Calculated properties

low-cristobalite SiO2(101) with 4.9 single silanol groups per square nanometre, reaction O-Hf(NEtMe)2(OH)* + H2O → O-Hf(NEtMe)(OH)2* + HNEtMe (co-reactant's ligand exchange; following O-H* + Hf(NEtMe)4 → O-Hf(NEtMe)3* + HNEtMe and then O-Hf(NEtMe)3* + H2O → O-Hf(NEtMe)2(OH)* + HNEtMe; the grafted Hf is bonded to one O and one OH of the surface), 1.63 nm² simulation cell
functional: r2SCAN+rVV10
remark: not checked against measurements
precursor-state adsorption energy before reaction (negative = bound): -0.84 eV
energy change on going from the separated reactants to the separated products: -0.34 eV
energy change from the separated reactants to the separated products, at the energetically preferred site found: -0.60 eV
energy of the adsorbed products relative to the separated reactants, before desorption: -1.18 eV
product desorption energy: 0.84 eV

mono-Cl-terminated Si(111), one Cl per top-layer Si, etch step H(g) → H (on its neighbour Si), with none of the surface's bonds parted (the first reaction of H• near the Si-Si back bond of (*Si)3SiCl), in-plane supercell area: 1.15 nm2
functional: r2SCAN+rVV10
remark: not checked against measurements
adsorption energy of the unreacted molecule (negative = exothermic): -0.06 eV
energy of reaction, separated reactants to product: -0.42 eV